First-principles data

- free-standing (-111) slab of monoclinic (P21/c) ZrO2 with 6 cation layers, bare, defects per 44 Å²: 2 Gd on Zr and 1 V_O, dopant position: cation layer 1 (surface): PBEsol on r2SCAN+rVV10 geometries (remark: not checked against measurements) dissolution energy of bixbyite Gd2O3 with displaced host cations forming monoclinic ZrO2 -0.353 eV per Gd, E_vac offset change vs. undoped film (dopant-side face − far face) -1.05 eV